Calculated properties

* wet-etch step in which H3PO4 in water breaks the Ge-O bond of the GeO2 cluster model GeCl(OH)2-OGeH3, microsolvated by 3 extra waters, 1 mol/L etchant, associative route: ωB97M-V/SMD//B3LYP-D4 (remark: this method missed its lab check) product complex (PC) electronic energy relative to infinitely separated reactants -36.0 kJ/mol
* NH3-mediated hydrolytic cleavage of the Si–Si bond of the silicon model cluster Si(OH)3-SiH3 in water, microsolvated by 3 extra waters, 1 mol/L etchant, associative route: ωB97M-V/SMD//B3LYP-D4 (remark: this method missed its lab check) product complex (PC) electronic energy relative to infinitely separated reactants -150.4 kJ/mol
* hydrolytic cleavage of the silicon–oxygen bond of the SiO2 model compound Si(OH)2F-OSiH3 facilitated by aqueous HF, microsolvated by 3 extra waters, 1 mol/L etchant, associative route: ωB97M-V/SMD//B3LYP-D4 (remark: this method missed its lab check) product complex (PC) electronic energy relative to infinitely separated reactants -27.1 kJ/mol
* Si–Si bond cleavage by aqueous OH⁻ at the (100)-like Si(OH)2-Si edge site of the H-terminated Si10 cage cluster, microsolvated by 3 extra waters, 1 mol/L etchant, associative route: ωB97M-V/SMD//B3LYP-D4 (remark: this method missed its lab check) product complex (PC) electronic energy relative to infinitely separated reactants -175.5 kJ/mol
* the aqueous cleavage of the Ti-O bond of Ti(OH)3-OSi(OH)3 (a cluster model of a silicate of Ti) by H3PO4, 3 further explicit waters, etchant at 1 mol/L, a path on which the metal first binds the new group: ωB97M-V/SMD//B3LYP-D4 (remark: this method missed its lab check; includes the metal's uptake of water; the metal may hold too few waters; forms with a further bridge, which can be much lower, were left out) product complex (PC) electronic energy relative to infinitely separated reactants -72.5 kJ/mol
* aqueous cleavage of the Si-N bond of SiH(NH2)2-NHSiH3 (a cluster model of hydrogen-rich nitride or polysilazane) by F⁻, microsolvated by 3 extra waters, 1 mol/L etchant, associative route: ωB97M-V/SMD//B3LYP-D4 (remark: this method missed its lab check) product complex (PC) electronic energy relative to infinitely separated reactants -71.6 kJ/mol
* Si etch reaction in which OH⁻(aq) accompanied by N(CH3)4⁺(aq) cleaves the Si-Si bond of the model cluster Si(SiH3)2(OH)-SiH3, 1 M pre-complexed etchant, +3 explicit H2O, associative route: ωB97M-V/SMD//B3LYP-D4 (remark: this method missed its lab check) product complex (PC) electronic energy relative to infinitely separated reactants -161.2 kJ/mol
* acid hydrolysis of the Si–N bond in the silicon nitride cluster model Si(NH2)2F-NHSiH3 by H3O⁺ in aqueous solution, no further explicit waters, etchant at 1 mol/L, associative path: ωB97M-V/SMD//B3LYP-D4 (remark: this method missed its lab check; with so few waters the separated reactants lie too high, so the etchant seems too reactive) product complex (PC) electronic energy relative to infinitely separated reactants -132.7 kJ/mol